At the r2SCAN meta-GGA level, cadmium manganese sulfide (Cd2MnS3) (space group Cm, no. 8) shows a largest atomic moment of 4.22 μB, a magnetisation of 0.00 T and a lead of parallel spins over the best other order of -63 meV per magnetic atom.

According to r²SCAN with independent particles and HSE06's gap, at 589 nm, tetragonal InLiO2 has a birefringence at 589 nm, if that lies below the direct gap of 0.016 and a refractive index at 589 nm, if that lies below the direct gap of 1.95.